DFT results

Formula; Symmetry; Case; Method; Density of states within about 0.4 eV of the Fermi level [states/eV per atom]
Zn7Ir5Sr; C2, monoclinic; neutral Zn vacancy (VZn) (next to 4 Ir, 1 Sr and 5 Zn), supercell of 26 atoms; HSE06; 0.378
Ag6Pt5; Cm, monoclinic; Au replacing Pt (AuPt) (next to 8 Ag and 4 Pt), substitution level 1/15; HSE06; 0.345